Simulation summary

bare (0001)-oriented cobalt surface, Cl atom (bonded to Mo) of intact adsorbed MoCl5, adsorbed at a surface density of 1.19 × 10¹⁴ per cm² | PBEsol ΔSCF on r2SCAN+rVV10 geometries (remark: its lab check passed, but had no case like this; at best metastable, as a reacted form is lower; a charge-transfer final state, so the main line may lie higher) | binding energy E$_{b}$ of the chlorine 2p3/2 level with respect to the Fermi energy after calibration to one experimental line: 197.64 eV
bare (0001)-oriented ruthenium surface, Cl atom (in Cl3OW; bonded to W, and to 2 Ru of the surface) of reacted WOCl4 (split into Cl3OW (on Ru) and Cl (on Ru)), adsorbed at a surface density of 0.99 × 10¹⁴ per cm² | PBEsol ΔSCF on r2SCAN+rVV10 geometries (remark: its lab check passed, but had no case like this; other products may be lower) | binding energy E$_{b}$ of the chlorine 2p3/2 level with respect to the Fermi energy after calibration to one experimental line: 198.80 eV
Mo(110) with one threefold-site O atom per two top-layer Mo atoms (2×1 periodicity), Cl atom (in BCl2; bonded to B, and to Mo of the surface) of reacted BCl3 (split into BCl2 (on Mo and O) and Cl (on Mo)), adsorbed at a surface density of 0.89 × 10¹⁴ per cm² | RPBE ΔSCF on r2SCAN+rVV10 geometries (remark: its lab check passed, but had no case like this; other products may be lower) | binding energy E$_{b}$ of the chlorine 2p3/2 level with respect to the Fermi energy after calibration to one experimental line: 200.20 eV
clean RuAl(110), Cl atom (bonded to Al and 2 Ru of the surface; one of 2 alike) of reacted Cl2 (split into 2 × Cl (on Al and Ru)), adsorbed at a surface density of 1.00 × 10¹⁴ per cm² | PBEsol ΔSCF on r2SCAN+rVV10 geometries (remark: its lab check passed, but had no case like this; other products may be lower) | binding energy E$_{b}$ of the chlorine 2p3/2 level with respect to the Fermi energy after calibration to one experimental line: 199.03 eV
hydroxylated monoclinic HfO$_{2}$($\bar{1}$11) surface (2.3 terminal OH/nm², 2.3 bridging OH/nm²), Cl atom (in Cl3Hf; bonded to Hf, and to Hf of the surface; Cl-Hf 2.58 Å, Cl-surface Hf 2.73 Å) of the adsorbed product of the step O-H* + HfCl4 → O-HfCl3* + HCl, adsorbed at a surface density of 0.76 × 10¹⁴ per cm² | PBEsol ΔSCF on r2SCAN+rVV10 geometries (remark: its lab check passed, but had no case like this; the product may have lower forms) | Cl 2p3/2 XPS binding energy referred to the vacuum level of the surface before adsorption and calibrated to a single measured peak: 203.59 eV
clean wz-ZnO(10$\bar{1}$0) surface, Cl atom (in Cl3Hf; bonded to Hf) of the adsorbed product of the step HfCl4 → HfCl3* + Cl*, adsorbed at a surface density of 0.75 × 10¹⁴ per cm² | PBEsol ΔSCF on r2SCAN+rVV10 geometries (remark: its lab check passed, but had no case like this; the product may have lower forms) | Cl 2p3/2 XPS binding energy referred to the vacuum level of the surface before adsorption and calibrated to a single measured peak: 204.73 eV
bare Si(100), with buckled dimers (p(2×2)), Cl atom (bonded to Si of the surface; 1.7 Å above the adsorbate-free surface's top heavy atom; one of 2 alike) of reacted InCl3 (split into In (on Si) and 3 × Cl (on Si)), coverage 0.85 per nm² | PBEsol ΔSCF on r2SCAN+rVV10 geometries (remark: its lab check passed, but had no case like this; other products may be lower) | Cl 2p3/2 XPS binding energy referred to the vacuum level of the surface before adsorption and calibrated to a single measured peak: 204.00 eV
gaseous dichlorobis(cyclopentadienyl)hafnium (HfCp2Cl2), Cl atom (bonded to Hf; one of 2 alike), one molecule in free space | HSE06 ΔSCF on r2SCAN+rVV10 geometries (remark: its lab check passed, but lacked some of these elements) | Cl 2p3/2 ionization potential (IP, relative to vacuum, aligned to one experimental line): 204.18 eV | Cl 2p3/2 core-level shift with respect to H-bound Cl in gaseous HCl: -3.21 eV
gaseous germanium dichloride (GeCl2), Cl atom (bonded to Ge; one of 2 alike), one molecule in free space | RPBE ΔSCF on r2SCAN+rVV10 geometries | Cl 2p3/2 ionization potential (IP, relative to vacuum, aligned to one experimental line): 205.57 eV | Cl 2p3/2 core-level shift with respect to H-bound Cl in gaseous HCl: -1.82 eV
(101) face of alpha-cristobalite SiO$_{2}$ carrying 4.9 hydroxyls per square nanometre as single silanols, Cl atom (in AlCl3HHfO2; bonded to Hf; one of 2 alike) of the adsorbed product of the step Al-O-H* + HfCl4 → Al-O-HfCl3* + HCl (earlier: AlMe3 monomer binds at O-H and loses Me as CH4, then H2O replaces the grafted group's Me with OH, releasing CH4 (twice)), adsorbed at a surface density of 0.61 × 10¹⁴ per cm² | r2SCAN ΔSCF on r2SCAN+rVV10 geometries (remark: its lab check passed, but had no case like this; the product may have lower forms) | Cl 2p3/2 XPS binding energy referred to the vacuum level of the surface before adsorption and calibrated to a single measured peak: 204.33 eV
clean (010) face of orthorhombic NiSi (Pnma, shortest axis b), Cl atom (in Cl3Ti; bonded to Ti, and to Si of the surface; one of 2 alike) of reacted TiCl4 (split into Cl3Ti (on Ni and Si) and Cl (on Si)), adsorbed at a surface density of 0.89 × 10¹⁴ per cm² | r2SCAN ΔSCF on r2SCAN+rVV10 geometries (remark: its lab check passed, but had no case like this; the thin slab distorts; the surface is metastable, as it has a lower form; other products may be lower) | binding energy E$_{b}$ of the chlorine 2p3/2 level with respect to the Fermi energy after calibration to one experimental line: 198.91 eV
bare a-InGaZnO$_{4}$, Cl atom (bonded to Hf, and to In of the surface) of intact adsorbed HfCl4, adsorbed at a surface density of 0.86 × 10¹⁴ per cm² | HSE06 ΔSCF on r2SCAN+rVV10 geometries (remark: its lab check passed, but had no case like this; one small patch, and a learned potential made the glass) | Cl 2p3/2 XPS binding energy referred to the vacuum level of the surface before adsorption and calibrated to a single measured peak: 204.90 eV
bare (110)-oriented tungsten surface, Cl atom (bonded to 3 W of the surface) of adsorbed atomic Cl, adsorbed at a surface density of 0.88 × 10¹⁴ per cm² | r2SCAN ΔSCF on r2SCAN+rVV10 geometries (remark: its lab check passed, but had no case like this) | binding energy E$_{b}$ of the chlorine 2p3/2 level with respect to the Fermi energy after calibration to one experimental line: 199.58 eV
hydroxylated alpha-phase Al$_{2}$O$_{3}$ (0001) with 15.3 × 10¹⁴ bridging OH groups per cm², Cl atom (in Cl3Hf; bonded to Hf; accepting an H bond from O; Cl-Hf 2.44 Å) of the adsorbed product of the step O-H* + HfCl4 → O-HfCl3* + HCl, adsorbed at a surface density of 0.73 × 10¹⁴ per cm² | PBEsol ΔSCF on r2SCAN+rVV10 geometries (remark: its lab check passed, but had no case like this; the product may have lower forms) | Cl 2p3/2 XPS binding energy referred to the vacuum level of the surface before adsorption and calibrated to a single measured peak: 202.49 eV
bare Cu(111), Cl atom (bonded to Ta) of intact adsorbed TaCl5, coverage 1.14 per nm² | RPBE ΔSCF on r2SCAN+rVV10 geometries (remark: its lab check passed, but had no case like this; a charge-transfer final state, so the main line may lie higher) | binding energy E$_{b}$ of the chlorine 2p3/2 level with respect to the Fermi energy after calibration to one experimental line: 198.06 eV
bare NiAl(110), Cl atom (in Cl3Ge; bonded to Ge, and to Al of the surface; one of 2 alike) of reacted GeCl4 (split into Cl3Ge (on Al and Ni) and Cl (on Al and Ni)), coverage 1.08 per nm² | PBEsol ΔSCF on r2SCAN+rVV10 geometries (remark: its lab check passed, but had no case like this; other products may be lower) | binding energy E$_{b}$ of the chlorine 2p3/2 level with respect to the Fermi energy after calibration to one experimental line: 198.73 eV
β-Si$_{3}$N$_{4}$ (0001) with surface densities of 6.0 nm⁻² for NH$_{2}$ and 6.0 nm⁻² for NH, Cl atom (in Cl4H2NSi2; bonded to Si; Cl-Si 2.05 Å; one of 3 alike) of the adsorbed product of the step N-Si(SiCl3)Cl2* + NH3 → N-Si(SiCl3)Cl(NH2)* + HCl (earlier: Si2Cl6 binds at N-H and loses Cl as HCl; SiCl3 = trichlorosilyl), adsorbed at a surface density of 0.67 × 10¹⁴ per cm² | r2SCAN ΔSCF on r2SCAN+rVV10 geometries (remark: its lab check passed, but had no case like this; the product may have lower forms) | Cl 2p3/2 XPS binding energy referred to the vacuum level of the surface before adsorption and calibrated to a single measured peak: 204.32 eV
clean monoclinic ZrO$_{2}$($\bar{1}$11) surface, Cl atom (in AlCl2; bonded to Al) of reacted AlCl3 (split into AlCl2 (on O and Zr) and Cl (on Zr)), adsorbed at a surface density of 0.75 × 10¹⁴ per cm² | HSE06 ΔSCF on r2SCAN+rVV10 geometries (remark: its lab check passed, but had no case like this; other products may be lower) | Cl 2p3/2 XPS binding energy referred to the vacuum level of the surface before adsorption and calibrated to a single measured peak: 203.81 eV
clean AlN(10$\bar{1}$0), Cl atom (bonded to Al of the surface) of the adsorbed product of the step MoO2Cl2 → MoO2Cl* + Cl*, adsorbed at a surface density of 1.08 × 10¹⁴ per cm² | HSE06 ΔSCF on r2SCAN+rVV10 geometries (remark: its lab check passed, but had no case like this; the product may have lower forms) | Cl 2p3/2 XPS binding energy referred to the vacuum level of the surface before adsorption and calibrated to a single measured peak: 203.55 eV
Ir(111) with one fcc-bound O atom per four top-layer Ir atoms (2×2 periodicity), Cl atom (in Cl3Si; bonded to Si, and to Ir of the surface) of reacted Si2Cl6 (split into Cl2Si (on Ir and O), Cl3OSi (with O from the slab, on Ir) and Cl (on Ir)), adsorbed at a surface density of 0.98 × 10¹⁴ per cm² | PBEsol ΔSCF on r2SCAN+rVV10 geometries (remark: its lab check passed, but had no case like this; other products may be lower) | binding energy E$_{b}$ of the chlorine 2p3/2 level with respect to the Fermi energy after calibration to one experimental line: 199.57 eV
bare (111)-oriented rhodium surface, Cl atom (bonded to 3 Rh of the surface) of reacted SiCl2 (split into ClSi (on Rh) and Cl (on Rh)), adsorbed at a surface density of 1.01 × 10¹⁴ per cm² | RPBE ΔSCF on r2SCAN+rVV10 geometries (remark: its lab check passed, but had no case like this; other products may be lower) | binding energy E$_{b}$ of the chlorine 2p3/2 level with respect to the Fermi energy after calibration to one experimental line: 198.69 eV
bare C54-phase TiSi$_{2}$(001), Cl atom (bonded to Si) of intact adsorbed SiHCl3, adsorbed at a surface density of 0.64 × 10¹⁴ per cm² | RPBE ΔSCF on r2SCAN+rVV10 geometries (remark: its lab check passed, but had no case like this; the thin slab distorts; the surface is metastable, as it has a lower form; at best metastable, as a reacted form is lower; a charge-transfer final state, so the main line may lie higher) | binding energy E$_{b}$ of the chlorine 2p3/2 level with respect to the Fermi energy after calibration to one experimental line: 201.02 eV
hydroxylated hexagonal La2O3(0001), with 10.0 OH per nm², Cl atom (in Cl3Hf; bonded to Hf, and to La of the surface; accepting 2 H bonds from O; one of 2 alike) of the adsorbed product of the step O-H* + HfCl4 → O-HfCl3* + HCl, coverage 0.83 per nm² | HSE06 ΔSCF on r2SCAN+rVV10 geometries (remark: its lab check passed, but had no case like this; one of several forms of this termination; the surface is metastable, as it has a lower form; the product may have lower forms; a little less sure, as it converged slowly) | Cl 2p3/2 XPS binding energy referred to the vacuum level of the surface before adsorption and calibrated to a single measured peak: 202.35 eV